Calculated properties

GW (G₀W₀@r²SCAN) predicts that AgHg₂GaSe₂S₂ in Cm has a theoretical Eg^dir of 0.581 eV.
evGW@r²SCAN gives Tl₂FBr in R3̄m (in the unit cell of Cs₂FBr) a theoretical Eg^dir of 5.172 eV.
DD-RSH-CAM gives ordered Cs₀.₅K₀.₅Br in Fm3̄m (in the unit cell of RbKBr₂) a theoretical Eg^dir of 7.426 eV.
QSGW predicts that AsP3 in R3 has a theoretical Eg^dir of 2.124 eV.
DFT (LDA) gives SnTi₂S₆ in C2/m a theoretical Eg^dir of 0.500 eV.
optB86b-vdW gives HfS in I4₁md (remark: doubtful: the gap is so narrow that the bands may be crossed or inverted) a theoretical Eg^dir of 0.094 eV.
DFT-HSE06 gives CsRbLi₂Zn₂O₄ in C222 (+2% [001] uniaxial strain, lateral dimensions fixed) a theoretical Eg^dir of 4.019 eV.
DFT-HSE06 gives ZnO in I4cm (-4.5% equibiaxial strain in (110)) a theoretical Eg^dir of 2.692 eV. Experimentally, unstrained ZnO (wurtzite, P63mc) has a band gap of 3.2 eV.
DD-r²SCANH gives AlNbO₄ in Cmmm (-1% equibiaxial strain in (100)) a theoretical Eg^dir of 3.590 eV.
HISS gives MgCd₃S₂Se₂ in R3m a theoretical Eg^dir of 2.212 eV.
DFT-HSE06 gives CsGaCdBr₆ in P312 a theoretical Eg^dir of 3.728 eV.
DFT-HSE06 predicts that Cs₂KInBr₄ in P2/m (1.5 GPa) has a theoretical Eg^dir of 3.810 eV.